Q: What does PBEsol+U+V give for MnFeO3 in P-1 (element: Fe)?
A: The average linear-response Hubbard U is 6.11 eV, the average intersite interaction V with the ligands from linear-response theory is 1.04 eV and the d character of the VBM (PBEsol+U+V) is 24 %.

Task: estimate the PBEsol+U+V result for Ba4Sm4Zn2Ni2Mn2Fe2O21 in P-4m2 (element: Ni).
Answer: average linear-response Hubbard U 8.61 eV, average intersite interaction V with the ligands from linear-response theory 1.19 eV and d character of the VBM (PBEsol+U+V) 8 %